Calculated properties

[r2SCAN] monoclinic In₃AlSb₃As (No. 8): smallest first-neighbour distance of arsenic = 2.487 Å, d_max from As to its first coordination shell = 2.686 Å